Calculated properties

With PET-OMAD-S (machine-learned potential), we obtain for Hf substituting for In (site 2 of 2) in In2GaAs3 (R3) (1 in 8) a ΔE_sub of 0.0 eV.
Calculations on MgZn5GeO8 (Immm) with PBE0 yield a calculated bandgap of 4.1 eV.
With SOGGA11, we obtain for a neutral Se vacancy (site 3 of 3) in Mo2Se3Te (R3m) (24-atom cell, from the pure elements) (remark: doubtful: it includes the strain energy of another functional's geometry) an energy of formation of 2.7 eV.
With HSE06, we obtain for Y incorporated on the Sn sublattice (YSn) in chalcopyrite zinc tin phosphide (I-42d) (1 of 8 replaced) a calculated widest gap in the density of states around EF of 1.754 eV and a calculated E_LUMO − E_HOMO of 0.000 eV. Experiment gives undoped ZnSnP2 (chalcopyrite, I-42d) a band gap of 1.6 eV (direct, approximate value).